Task: estimate the PBEsol result for an As substitutional on Cu in copper(II) molybdate-III (1 of 4 replaced) (remark: not the ground state).
Answer: N(E) within ~0.4 eV of EF 0.286 states/eV per atom, spin polarization near EF -61.16 %, total spin moment ms of the cell 2 Bohr magnetons and largest atomic spin magnetic moment 0.491 Bohr magnetons

Q: What does SCAN+rVV10 give for Cs2AgCuBr6 (I4/mmm) (remark: doubtful: it includes the strain energy of another functional's geometry)?
A: The formation energy from the elements is -1.26 eV atom⁻¹.

Q: What does r2SCAN give for a neutral V-on-Al antisite (next to 7 Fe and 7 V) in V3Fe3Al2 (R3m) (32-atom cell) (remark: doubtful)?
A: The largest displacement of a host atom is 0.084 Å.

Task: estimate the PBEsol result for In₃Se₂S₂(010) (C2/m, no. 12) (5.8 Å slab).
Answer: N(E) within ~0.2 eV of EF 0.281 states/eV per atom

Q: What does r2SCAN give for F substituting for O (2-fold site) in CdPtRh2O6 (Cmmm) (1 in 24)?
A: The N(E) within ~0.4 eV of EF is 0.602 states/eV per atom.

Task: estimate the r2SCAN+rVV10 result for a Pb substitutional on Ge in Sc₄GeS₂ (P2₁/m, no. 11) (1 of 4 replaced).
Answer: N(E) within ~0.4 eV of EF 0.601 states/eV per atom

Q: What does PBEsol give for Ag₄TeO₅ (I4/m, no. 87)?
A: The C33 is 236.8 GPa, the C44 is 38.35 GPa, the ν_VRH is 0.323, the vL (polycrystal) is 4.279 km/s, the polycrystalline shear wave velocity is 2.188 km/s and the θD from the mean sound velocity is 307.1 K.

Q: What does HSE06 give for MgMnBi₂S₄Cl₂ (C2/m, no. 12) (remark: not the ground state)?
A: The calculated max. energy gap near EF is 2.319 eV, the calculated gap between the highest occupied and lowest unoccupied levels is 2.319 eV and the largest atomic spin magnetic moment is 4.527 Bohr magnetons.

Q: What does HISS+SOC give for the (110) surface of CaMgLaAg (P4mm) (8.0 Å film) (remark: doubtful: it includes the strain energy of another functional's geometry)?
A: The specific surface energy is 0.74 J/m^2.

Task: estimate the r2SCAN+D3(BJ) result for W₃SeS₄Te (Cm, no. 8).
Answer: volume per atom 19.8 A^3/atom

Q: What does HSE06 give for VCr₃(001) (Cmcm, no. 63) (8.1 Å slab)?
A: The work function φ is 4.93 eV.

Task: estimate the HSE06 result for neutral antisite Ge on the As sublattice in SrRh₆GeAs₃ (P6̄m2, no. 187) (33-atom supercell, referenced to the pure elements) (remark: doubtful: it includes the strain energy of another functional's geometry).
Answer: E_form -0.01 eV

Task: estimate the BEEF-vdW result for Sc25Cd2N27 (Immm) (close pair) (remark: doubtful: it includes the strain energy of another functional's geometry).
Answer: E_int of the pair (< 0 for attraction) 0.070 eV

Q: What does r2SCAN give for Sc₄AlN₃ (P6₃/mmc, no. 194)?
A: The N(E) within ~0.4 eV of EF is 0.235 states/eV per atom.

Q: What does SevenNet-0 (machine-learned potential) give for HfAg5 (P4/mmm)?
A: The C44 is 30.58 GPa, the ν_VRH is 0.425, the vL (polycrystal) is 3.208 km/s, the polycrystalline shear wave velocity is 1.160 km/s and the θD from the mean sound velocity is 147.8 K.

Task: estimate the r2SCAN result for a Sn substitutional on Ga (4-fold site) in Ca₂ZnGa₃Al₄ (P4̄m2, no. 115) (1 of 12 replaced).
Answer: substitution energy E_sub 0.58 eV

Task: estimate the r2SCAN result for Ba₈AuIn₂(001) (C2/m, no. 12) (7.6 Å slab).
Answer: N(E) within ~0.2 eV of EF 1.117 states/eV per atom

Q: What does MACE-MPA-0 (machine-learned potential) give for a neutral Sn vacancy (site 6 of 6) in Sn3Ge2 (C2) (30-atom cell, Ge-rich)?
A: The E_form is 1.10 eV.

Task: estimate the PBEsol result for perovskite neodymium scandate(100) (5.7 Å slab) (remark: doubtful: the run may have ended in a false, metastable or unconverged electronic or spin state).
Answer: specific surface energy 1.18 J/m^2

Q: What does r2SCAN give for a Mg substitutional on Bi (12-fold site) in In₅Sn₂Bi₅ (C2/m, no. 12) (1 of 15 replaced)?
A: The N(E) within ~0.4 eV of EF is 0.483 states/eV per atom.

Task: estimate the MS2 result for GaAlPAs (Pmm2, no. 25).
Answer: calculated max. energy gap near EF 1.523 eV and calculated gap between the highest occupied and lowest unoccupied levels 1.523 eV

Task: estimate the LDA result for PtPd₆Au₂(100) (C2/m, no. 12) (16.7 Å slab) (remark: doubtful: it includes the strain energy of another functional's geometry).
Answer: specific surface energy 2.17 J/m^2

Q: What does r2SCAN give for a Si substitutional on Sb (next to 4 Ga) in Ga₅AlAs₄Sb₂ (P3m1, no. 156) (1 of 8 replaced)?
A: The calculated gap between the highest occupied and lowest unoccupied levels is 0.000 eV.

Task: estimate the vdW-DF3-opt2 result for a neutral interstitial Li atom in Cd₆HgSe₇ (R3m, no. 160) (42-atom supercell, referenced to the pure elements) (remark: doubtful: it includes the strain energy of another functional's geometry).
Answer: E_form -0.86 eV